Computed values

Compound & Case & Method & r(I-C) at the TS, bond broken [Å] & Lower bound on the imaginary frequency of the transition state [1/cm] \\
\hline
bare (-111) surface of monoclinic HfO2 & etch step CF3I(g) → CF3 (on 1 Hf and 1 O) + I (on 2 Hf) (CF3I breaking its C-I bond), surface area of 1.31 nm² per cell & r²SCAN+rVV10 & 2.78 & 271 \\